Cu₂S (copper(I) sulfide) (Pn-3m) by revPBE → bulk elastic modulus 56 GPa
ScGaAl₂N₄ (Cm) by DFT (PBEsol) → bulk elastic modulus 179 GPa